Calculated properties

With r²SCAN, we obtain for polar orthorhombic (Pca21) Hf0.5Zr0.5O2 with Si on 3.12% of the cation sites and uncompensated vacancies on 1.56% of the O sites (stress-free, one quasi-random Zr16Hf15SiO63 cell, uniform polarization reversal with oxygen crossing the cation planes, through Pbcm) (remark: the same calculation in r2SCAN+rVV10 missed its lab check; real films switch at far lower fields) a theoretical intrinsic coercivity from the steepest slope of the polarization-reversal path, forward of 15.4 MV/cm and an intrinsic coercive field for backward switching, from the steepest slope of the energy path of 15.8 MV/cm.
With LDA, we obtain for polar orthorhombic (Pca21) ZrO2 with Sn on 12.5% of the cation sites (stress-free, one quasi-random Zr28Sn4O64 cell, uniform polarization reversal through the tetragonal structure) (remark: the same calculation in r2SCAN+rVV10 missed its lab check; real films switch at far lower fields) a theoretical intrinsic coercivity from the steepest slope of the polarization-reversal path, forward of 8.5 MV/cm and an intrinsic coercive field for backward switching, from the steepest slope of the energy path of 10.5 MV/cm.